First-principles data

| formula | space group | theory | result |
|---|---|---|---|
| HfTiMnCo | F-43m | r²SCAN | average net Bader charge per Hf atom 1.21 e; average net Bader charge per Ti atom 1.26 e; average net Bader charge per Mn atom -1.11 e; average net Bader charge per Co atom -1.36 e |
| Y$_2$Ni$_{12}$P$_7$ | P$\bar{6}$ | r²SCAN | average net Bader charge per Y atom 1.71 e; average net Bader charge per Ni atom 0.10 e; average net Bader charge per P atom -0.66 e |
| CaAu$_2$In | P6$_3$/mmc | r²SCAN | average net Bader charge per Ca atom 1.44 e; average net Bader charge per Au atom -0.95 e; average net Bader charge per In atom 0.46 e |
| K2Ag2GeSe4 | Fddd | r2SCAN+rVV10 | average net Bader charge per K atom 0.82 e; average net Bader charge per Ag atom 0.26 e; average net Bader charge per Ge atom 0.97 e; average net Bader charge per Se atom -0.78 e |